DFT results

Formula	Space group	Case	Method	Remark	Result
bare Si0.5Ge0.5(100), with buckled dimers (p(2×2))	-	Si atom (bonded to 2 H and 2 I) of intact adsorbed SiH2I2, coverage 0.82 per nm²	PBEsol ΔSCF on r2SCAN+rVV10 geometries	not checked against measurements; one random arrangement of the alloy; at best metastable, as a reacted form is lower; less sure, as electrons probably drifted into a level that the hole pulls down	Si 2p3/2 BE shift relative to gas-phase SiH₂I₂ (Si bonded to 2 H and 2 I) -1.33 eV
a-Si₃N₄ with 4.3 NH₂/nm² and 4.3 NH/nm²	-	Cl atom (bonded to Ta; accepting an H bond from N; one of 5 alike) of intact adsorbed TaCl5, adsorption density 0.86 nm⁻²	HSE06 ΔSCF on r2SCAN+rVV10 geometries	not checked against measurements; one small patch, and a learned potential made the glass; the surface is metastable, as it has a lower form; a bond of the surface opens	Cl 2p3/2 core-electron binding-energy shift relative to molecular TaCl₅ in the gas phase, Cl bound to Ta, mean over 5 atoms -3.42 eV
amorphous InGaZnO₄ slab bearing 6.9 OH per square nanometer of surface	-	band of the bend of OH bonded to Ga (one mode per cell) at the reacting site after the step O-Si(SiCl3)Cl2* + H2O → O-Si(SiCl3)Cl(OH)* + HCl (earlier: Si2Cl6 binds at O-H and loses Cl as HCl; SiCl3 = trichlorosilyl), simulation cell of 1.2 nm²	PBEsol	not checked against measurements; one small patch, and a learned potential made the glass; another conformer than in r2SCAN+rVV10; the product may have lower forms; rough, from few k-points	I_IR per cell (in-plane, x + y) 96 km/mol
amorphous ternary oxide containing gallium and zinc in a mole ratio of 5 to 1	-	O atom (bonded to 3 Ga; 2.60 Å from the defect) (the lower in shift of 2 such) at an O vacancy with one H 2.4 Å away (charge -1; as H on metal; the missing O was bonded to 2 Ga and 1 Zn; the metals nearest to the vacant site are Ga at 1.5 Å, Zn at 1.7 Å, Ga at 2.1 Å, Ga at 2.6 Å and Ga at 2.9 Å)	r2SCAN	not checked against measurements; a learned potential made the glass; metals trap two of the electrons; without the cell's charged background, about 0.2 eV higher per unit of positive charge; with the core hole its sign may differ	O 1s binding energy shift in the initial-state approximation, relative to the O mean in the pristine film -0.07 eV; change in the atom's initial-state O 1s binding energy on introducing the defect -0.68 eV
4H-carborundum	No. 186	P–P complex (P_Si–P_C), hk configuration, C(h) and Si(k) sites, total magnetic moment 1 μ_B for q = +1 and 0 μ_B for q = 0	r2SCAN	one charge is never the lowest (negative U); such barriers missed their lab check, and real ones can be far lower	classical electron trapping barrier from configuration-coordinate potential energy curves, defect charge +1 before capture 0.00 eV; Marcus-theory energy barrier to electron capture, initial charge +1 0.01 eV; hole capture barrier from Marcus theory (initial charge state 0) 0.83 eV
Si(100)-(2×1), with one Cl on each dimer atom	-	one impact of a neutral 50 eV Ar atom, incident at 55° from the normal, on a line that passes 0.91 Å from Cl 1.9 Å above the top and 1.65 Å from Si 1.2 Å below the top, slab at 0 K	r2SCAN molecular dynamics	one trajectory, not a mean	Ar projectile depth at deepest penetration (from the topmost host atom, positive downward) 0.52 Å; minimum projectile–Cl distance along the trajectory 1.51 Å; minimum projectile–Si distance along the trajectory 2.12 Å; maximum E_recoil over all Si atoms of the slab 3.82 eV; maximum E_recoil over all Cl atoms of the slab 18.05 eV
c-boron nitride	-	H–vacancy complex (Hᵢ–Va_N), charge +2, C3v symmetry, local vibrational mode: the only one	HSE06 at r2SCAN's lattice	the H fills the vacancy; may lie within the host's longitudinal optical band	harmonic frequency calculated in the 96-atom host supercell with one k-point 1380 cm^-1
(100) face of MgO with no adsorbed species	-	one impact of a neutral 25 eV H atom, incident along the normal, on a line that passes 1.09 Å from O at the top and 1.11 Å from Mg at the top, slab at 0 K	r2SCAN molecular dynamics	not checked against measurements; the slab is thin for this impact; one trajectory, not a mean	kinetic energy of the transmitted H 20.18 eV; share of its energy that the transmitted H keeps 80.7 %; exit angle of the transmitted H (from the normal) 10 degrees; scattering angle of the transmitted H (from its incident direction) 10 degrees
interstitial H in amorphous In-Sn-Zn-O with an In:Sn:Zn atomic ratio of 1:1:1	-	150-atom cell, configuration 5	HSE06 + transition-state theory with r2SCAN prefactors	a learned potential made the glass; the activation energy is too high, to judge by measurements on In-Ga-Zn oxides	activation energy of the defect's diffusivity at charge +1, 100 to 400 °C 1.38 eV; log10 of the Arrhenius prefactor of the diffusivity in cm²/s for charge +1 between 100 and 400 °C -0.6
Rh(EtCp)(chd) adsorbed on Rh(111) precovered with 7.6 CO per nm²	-	1.57 nm² cell, chd: 1,3-cyclohexadiene	r2SCAN+rVV10//rev-vdW-DF2	the same calculation in rev-vdW-DF2 missed its lab check on clean surfaces; the slab's lower magnetic state isn't used	binding energy to the surface (negative if bound) -2.68 eV; E_ads − E_ads(clean surface), positive if weaker -0.76 eV
amorphous In-Ga-Zn oxide (In:Ga:Zn = 3:1:1)	-	O atom (of those within 4 Å) whose 1s level changes most at an O vacancy holding one H (charge -1; with two electrons trapped on metals)	LAK ΔSCF on r2SCAN geometries	not checked against measurements; a learned potential made the glass; without the cell's charged background, about 0.2 eV higher per unit of positive charge; most sites may ionize in a larger cell; some sites aren't minima in HSE06; some sites include a lasting rearrangement of the glass; most sites are probably less stable than at charge +1	O 1s XPS binding-energy shift from the element's mean in the defect-free film (30-site average) -0.43 eV; O 1s core-level shift (CLS) from the mean O 1s BE of the defect-free film, minimum across 30 sites -1.53 eV; O 1s core-level binding energy shift relative to the O average in the defect-free film (maximum over 30 sites) 0.58 eV; mean O 1s binding-energy shift of the 3 sites coordinated by 2 In and 1 Ga, referenced to the mean for O in the defect-free film -0.02 eV; mean O 1s binding-energy shift of the 3 sites coordinated by 2 In and 1 Zn, referenced to the mean for O in the defect-free film -1.09 eV; O 1s ⟨ΔE_b⟩ over the 4 sites with bonds to 3 In (zero at the mean O binding energy of the film without defects) -0.65 eV
TiN(100) (clean surface)	-	surface Ti atom (bonded to 5 N, and to Cl of the adsorbate; level with the adsorbate-free surface's top heavy atom; one of 5 alike) beside the adsorbed product of the step WCl5 → WCl4* + Cl*, adsorption density 0.86 nm⁻²	PBEsol ΔSCF on r2SCAN+rVV10 geometries	its lab check passed, but had no case like this; may be in another magnetic state; its calibration, in a metal, may not carry over; the product may have lower forms	Ti 2p3/2 binding energy (referenced to the Fermi level, calibrated to one measured line) 454.93 eV